KCd$_{3}$Cl$_{7}$·4H$_{2}$O in P2$_{1}$/m / HSE06 / calculated direct band gap 5.04 eV / calculated band gap in the presence of spin-orbit coupling 4.98 eV
TlPdBr$_{3}$ in C2/c / r²SCAN+rVV10 shifted to the HSE06 gap / calculated absorption edge offset above E$_{g}$ 0.40 eV / direct-transition absorption onset at α = 10 × 10⁴ cm⁻¹ 2.77 eV / 589 nm absorption coefficient due to k-conserving transitions 0.84 per μm / maximum theoretical PV efficiency for a 0.5-micrometer-thick absorber (direct absorption only) 16.7 %
Zr$_{3}$Ta$_{4}$ in I4/mmm / r2SCAN / hyperbolic spectral bandwidth Δ(ħω) 0.00 eV / mean interband ε″ (800–2500 nm) 50
Dy$_{5}$Ge$_{3}$C in P6$_{3}$/mcm / r2SCAN / ε$_{2}$^inter(3 eV) 11 / ε$_{2}$^inter(5 eV) 10
Eu$_{2}$AsI in R$\bar{3}$m / r²SCAN+rVV10 / magnitude of the As quadrupole coupling constant 21.0 MHz / highest pure quadrupole resonance frequency of arsenic 10.5 MHz / electric field gradient V$_{zz}$ at I 0.10 ×10²¹ V/m² / electric field gradient asymmetry η at the iodine nucleus 0.00 / magnitude of the I quadrupole coupling constant 1.73 MHz / highest pure quadrupole resonance frequency of iodine 0.518 MHz
ZrPtGa in P-62c / r2SCAN / calculated band gap in the presence of spin-orbit coupling 0.00 eV
Fe$_{3}$RhPt$_{4}$ in Pmma / r2SCAN / occupation n_3d per Fe atom 6.5 / normalized first moment of the occupied Fe 3d projected density of states about E$_{F}$ -3.38 eV / occupation n_4d per Rh atom 8.3 / normalized first moment of the occupied Rh 4d projected density of states about E$_{F}$ -2.85 eV / occupation n_5d per Pt atom 9.0 / normalized first moment of the occupied Pt 5d projected density of states about E$_{F}$ -3.75 eV
Ag2SbBS4 in Pmn21 / r2SCAN / electron effective mass m$_{e}$* along the c direction 0.35 m0 / electron effective mass m$_{e}$* along the a direction 0.55 m0 / m$_{e}$*[010] 3.0 m0
La$_{3}$Y$_{2}$Rh$_{2}$ in C2/m / r2SCAN / occupation n_5d per La atom 2.3 / normalized first moment of the occupied La 5d projected density of states about E$_{F}$ -1.75 eV / occupation n_4f per La atom 0.2 / normalized first moment of the occupied La 4f projected density of states about E$_{F}$ -1.80 eV / occupation n_4d per Y atom 1.8 / normalized first moment of the occupied Y 4d projected density of states about E$_{F}$ -1.54 eV
Hf$_{2}$FeRh in P4/mmm / r2SCAN / saturation magnetization 0.15 T / spin polarisation P(E$_{F}$) 45 %
Y3CoAg in P-1 / r2SCAN (remark: metallic, and in good metals electrons carry most of the heat) / B/G 3.38 / longitudinal wave speed c$_{L}$ 3.62 km/s / transverse sound velocity 1.67 km/s / average sound speed v$_{avg}$ 1.88 km/s / Debye temp. 192 K / amorphous limit of the lattice thermal conductivity 0.45 W/m-K
MgBe13 in Fm-3c / r2SCAN (remark: metallic, and in good metals electrons carry most of the heat) / B/G 0.96 / longitudinal wave speed c$_{L}$ 11.5 km/s / transverse sound velocity 7.63 km/s / average sound speed v$_{avg}$ 8.35 km/s / Debye temp. 1188 K / amorphous limit of the lattice thermal conductivity 3.4 W/m-K
VCr$_{3}$Ir$_{4}$ in I4/mmm / r2SCAN / Bader volume averaged over V sites 8.7 Å3 / Bader volume averaged over Cr sites 9.6 Å3 / Bader volume averaged over Ir sites 18.0 Å3
ScFe$_{6}$Ge$_{6}$ in P6/mmm / r2SCAN / formation energy -0.21 eV per atom
ZrRh$_{5}$Al$_{4}$ in P4/mmm / r2SCAN / plasma energy 4.41 eV / Fermi-surface rms average of v$_{F}$ 6.13 ×10⁵ m/s / bulk resistivity × electron mean free path 18.0 ×10⁻¹⁶ Ω m² / minimum plasma frequency 4.14 eV / maximum plasma energy ħω_p 4.54 eV / resistivity scaling figure of merit ρλ for the best axis 16.3 ×10⁻¹⁶ Ω m²
YSb$_{3}$Te$_{6}$ in P2$_{1}$/m / r²SCAN+rVV10 / E above hull 33 meV per atom / cohesive energy of the solid 3.26 eV per atom / density 6.08 g/cm3 / spin-orbit-corrected formation energy per atom -0.475 eV per atom